DFT results

Compound & Space group & Case & Functional & Remark & Formation energy [eV] \\
\hline
Ge$_8$S$_2$Se$_3$Te$_3$ & Pm, #6 & neutral Vac$_\text{Se}$ defect (site 2 of 3), 32 atoms per supercell, pure elements as reference & rVV10 & - & 2.2 \\
IrCoAl$_4$ & P4/mmm, #123 & neutral Vac$_\text{Ir}$ defect, 24 atoms per supercell, pure elements as reference & LDA & - & 3.1 \\
ZrCuSiAs & P4/nmm, #129 & neutral Cu$_\text{As}$ defect, 32 atoms per supercell, pure elements as reference & GGA-PBEsol & - & 1.8 \\
Bi$_2$Sb$_2$Se$_3$Te$_3$ & Cm, #8 & neutral Vac$_\text{Sb}$ defect (site 2 of 2), 30 atoms per supercell, pure elements as reference & rVV10 & - & 2.3 \\
Sn2CSi5 & Cmm2 & neutral Si vacancy (site 2 of 3), 32-atom cell, from the pure elements & GGA-PBEsol & - & 0.9 \\
rosiaite (lead metaantimonate) & - & neutral H$_\text{i}$ defect, 27 atoms per supercell, pure elements as reference & GGA-PBEsol & doubtful: it includes the strain energy of another functional's geometry & 0.7 \\
Cd$_3$Zn$_3$Se$_2$Te$_4$ & P3m1, #156 & neutral Te$_\text{i}$ defect, 36 atoms per supercell, pure elements as reference & GGA-PBEsol & - & 1.4 \\
GaP (gallium phosphide) & R$\bar{3}$m, #166 & neutral Li$_\text{i}$ defect, 28-atom host supercell, Ga-rich regime & PET-OMat-S (machine-learned potential) & - & -0.1 \\
ZnIn2S4 & - & neutral In vacancy (4-fold site) in a sheet, 28-atom cell, from the pure elements & PBE+D3 & doubtful: it includes the strain energy of another functional's geometry & 3.1 \\
YScAlN$_3$ & P1, #1 & neutral Sc$_\text{Y}$ defect (site 2 of 2), 24 atoms per supercell, pure elements as reference & r²SCAN & - & -0.8 \\
CsCl-type MgRh & Pm$\bar{3}$m, #221 & neutral Vac$_\text{Mg}$ defect, 32-atom host supercell, Mg-rich regime & LDA & doubtful: it includes the strain energy of another functional's geometry & 4.3 \\
Zr$_2$IrAuSn$_2$ & R3m, #160 & neutral Vac$_\text{Au}$ defect, 24 atoms per supercell, pure elements as reference & SevenNet-0 (machine-learned potential) & - & 1.4 \\